## Sr₃P₁₄ (P2₁/c, no. 14)
AMSET without the carriers' screening of phonons (r2SCAN's bands fitted to HSE06's, with spin-orbit coupling) results
fraction of electron scattering due to polar phonons in the pure crystal at 600 K: 96 %
thermoelectric power factor (PF) anisotropy ratio, best/worst axis, with electron doping optimised for the best axis (AMSET, T = 600 K): 5.1
maximum n-type power factor along the best axis at 600 K (AMSET): 13.7 μW/(cm K²)
electrical conductivity at an electron concentration of 10¹⁹ cm⁻³ and 600 K (AMSET): 6 S/cm
AMSET carrier mobility at an n-type doping level of 10¹⁹ cm⁻³ and T = 600 K: 4 cm²/(V s)

## CuAlSeS (I2₁2₁2₁, no. 24)
AMSET without the carriers' screening of phonons (r2SCAN's bands fitted to HSE06's, with spin-orbit coupling) results
fraction of electron scattering due to polar phonons in the pure crystal at 600 K: 96 %
thermoelectric power factor (PF) anisotropy ratio, best/worst axis, with electron doping optimised for the best axis (AMSET, T = 600 K): 1.2
maximum n-type power factor along the best axis at 600 K (AMSET): 9.5 μW/(cm K²)
electrical conductivity at an electron concentration of 10¹⁹ cm⁻³ and 600 K (AMSET): 117 S/cm
AMSET carrier mobility at an n-type doping level of 10¹⁹ cm⁻³ and T = 600 K: 73 cm²/(V s)

## BaIn2Te2S2 (Cccm)
AMSET without the carriers' screening of phonons (r2SCAN's bands fitted to HSE06's, with spin-orbit coupling) results
fraction of electron scattering due to polar phonons in the pure crystal at 600 K: 98 %
thermoelectric power factor (PF) anisotropy ratio, best/worst axis, with electron doping optimised for the best axis (AMSET, T = 600 K): 24.7
maximum n-type power factor along the best axis at 600 K (AMSET): 12.9 μW/(cm K²)
electrical conductivity at an electron concentration of 10¹⁹ cm⁻³ and 600 K (AMSET): 12 S/cm
AMSET carrier mobility at an n-type doping level of 10¹⁹ cm⁻³ and T = 600 K: 8 cm²/(V s)

## Bi2SeS2 (R-3m)
AMSET without the carriers' screening of phonons (r2SCAN's bands fitted to HSE06's, with spin-orbit coupling) results
fraction of electron scattering due to polar phonons in the pure crystal at 600 K: 96 %
thermoelectric power factor (PF) anisotropy ratio, best/worst axis, with electron doping optimised for the best axis (AMSET, T = 600 K): 28.8
maximum n-type power factor along the best axis at 600 K (AMSET): 6.1 μW/(cm K²)
electrical conductivity at an electron concentration of 10¹⁹ cm⁻³ and 600 K (AMSET): 93 S/cm
AMSET carrier mobility at an n-type doping level of 10¹⁹ cm⁻³ and T = 600 K: 58 cm²/(V s)

## CsBi5S8 (C2/m)
AMSET without the carriers' screening of phonons (r2SCAN's bands fitted to HSE06's, with spin-orbit coupling) results
fraction of electron scattering due to polar phonons in the pure crystal at 600 K: 92 %
thermoelectric power factor (PF) anisotropy ratio, best/worst axis, with electron doping optimised for the best axis (AMSET, T = 600 K): 11.6
maximum n-type power factor along the best axis at 600 K (AMSET): 9.7 μW/(cm K²)
electrical conductivity at an electron concentration of 10¹⁹ cm⁻³ and 600 K (AMSET): 21 S/cm
AMSET carrier mobility at an n-type doping level of 10¹⁹ cm⁻³ and T = 600 K: 13 cm²/(V s)

## K₂AuP (Cmcm, no. 63)
AMSET without the carriers' screening of phonons (r2SCAN's bands fitted to HSE06's, with spin-orbit coupling) results
fraction of electron scattering due to polar phonons in the pure crystal at 600 K: 98 %
thermoelectric power factor (PF) anisotropy ratio, best/worst axis, with electron doping optimised for the best axis (AMSET, T = 600 K): 16.5
maximum n-type power factor along the best axis at 600 K (AMSET): 10.9 μW/(cm K²)
electrical conductivity at an electron concentration of 10¹⁹ cm⁻³ and 600 K (AMSET): 28 S/cm
AMSET carrier mobility at an n-type doping level of 10¹⁹ cm⁻³ and T = 600 K: 18 cm²/(V s)

## ZnAl₂GeN₄ (I-42m, no. 121)
AMSET without the carriers' screening of phonons (r2SCAN's bands fitted to HSE06's, with spin-orbit coupling) results
fraction of electron scattering due to polar phonons in the pure crystal at 600 K: 93 %
thermoelectric power factor (PF) anisotropy ratio, best/worst axis, with electron doping optimised for the best axis (AMSET, T = 600 K): 1.3
maximum n-type power factor along the best axis at 600 K (AMSET): 4.3 μW/(cm K²)
electrical conductivity at an electron concentration of 10¹⁹ cm⁻³ and 600 K (AMSET): 91 S/cm
AMSET carrier mobility at an n-type doping level of 10¹⁹ cm⁻³ and T = 600 K: 57 cm²/(V s)

## HgBeTe₂ (I-42d, no. 122), temperature: 600, bands: hse06, carriers: electrons, doping: 19
AMSET without the carriers' screening of phonons (r2SCAN's bands fitted to HSE06's, with spin-orbit coupling) results
fraction of electron scattering due to polar phonons in the pure crystal at 600 K: 92 %
electron POP scattering rate at 600 K (undoped crystal): 122.3 per ps
Seebeck coefficient calculated with AMSET at 600 K and an electron concentration of 10¹⁹ cm⁻³: -361 μV K⁻¹

## thallium bismuth disulfide (R-3m, no. 166)
AMSET without the carriers' screening of phonons (r2SCAN's bands fitted to HSE06's, with spin-orbit coupling) results
fraction of electron scattering due to polar phonons in the pure crystal at 600 K: 98 %
thermoelectric power factor (PF) anisotropy ratio, best/worst axis, with electron doping optimised for the best axis (AMSET, T = 600 K): 1.1
maximum n-type power factor along the best axis at 600 K (AMSET): 9.5 μW/(cm K²)
electrical conductivity at an electron concentration of 10¹⁹ cm⁻³ and 600 K (AMSET): 88 S/cm
AMSET carrier mobility at an n-type doping level of 10¹⁹ cm⁻³ and T = 600 K: 55 cm²/(V s)